With DFT (PBE), we obtain for the neutral Al vacancy (site 2 of 4) in ordered AlAs0.75Sb0.25 [Cm] (+1.2% biaxial strain in the (10-10) plane of the ordered structure, 32-atom supercell) (remark: doubtful) a calculated width of the largest electronic gap close to EF of 0.675 eV.

With DFT (PBEsol), we obtain for the neutral Nb vacancy (site 1 of 2) in Nb3HfN4 [Imm2] (32-atom supercell, referenced to the pure elements) a ΔEf of 1.6 eV.

Calculations on Sb-site P in HgSb2O6 [P-31m] (substituted fraction x = 1/6) with DFT (PBE) (remark: doubtful) yield a substitutional energy of -1.2 eV.

With r2SCAN meta-GGA, we obtain for Zn-site Cd (next to 1 S and 3 Se) in ordered ZnS0.5Se0.5 [P3m1] (substituted fraction x = 1/18) (remark: doubtful) a substitutional energy of 0.5 eV.

With DFT (PBEsol), we obtain for the (001) CsBSe3 surface [P21/c] (5.9-Å-thick slab) a calculated minimum vertical band gap of 1.630 eV.

Calculations on the (11-20) surface of GaAl3O6 [R-3] (9.7 Å film) with PBE+D3(BJ) yield an ionization potential (IP) of 7.4 eV.

With PBE+D3(BJ), we obtain for the (111) cubic disilver oxide surface [Pn-3m] (5.4-Å-thick slab) (remark: doubtful: it includes the strain energy of another functional's geometry) a surface energy of 0.8 J m-2.

Calculations on F substituting for O (next to 2 Si and 1 Ti) in TiSiO4 [Cmmm] (6.25% F) with DFT (PBE) yield a calculated width of the largest electronic gap close to EF of 1.364 eV and a calculated E_LUMO − E_HOMO of 0.000 eV.